Simulation summary

r2SCAN+rVV10 run on Ba3SbBO3 in P63/mmc, at 600 K finished: lattice thermal conductivity within one 100 nm grain (a) = 0.96 W/(m K), lattice thermal conductivity within one 100 nm grain (b) = 0.96 W/(m K), lattice thermal conductivity within one 100 nm grain (c) = 0.81 W/(m K)
r2SCAN run on Zn2OSe in I-42d finished: strongest Raman line = 190 cm-1, strongest Raman line percent of area = 57, strongest Raman line efficiency = 1000 ×10⁻⁹ per cm per sr, total Raman efficiency = 1800 ×10⁻⁹ per cm per sr, mean electronic permittivity = 6.06